First-principles data

According to r2SCAN+rVV10, the rutile RuO2(100)/tetragonal ZrO2(100) interface (remark: this method failed a lab check: work of separation) has a work of separation of 1.50 J/m². According to r2SCAN+rVV10, Fm-3m BaSe(100) on P-3m1 Ho2O2Se(0001) has a work of separation of 0.561 J/m², a shortest distance across of 2.77 Å and an interface dipole of -0.302 eV. At the r2SCAN+rVV10 level, the trigonal Ti2O(10-10)/rock-salt CdO(100) interface (remark: this method failed a lab check: work of separation) shows a work of separation of 4.85 J/m². According to r2SCAN+rVV10, the hexagonal LiPd(10-10)/rhombohedral InSe(0001) interface (remark: this method failed a lab check: work of separation) has a work of separation of 1.11 J/m².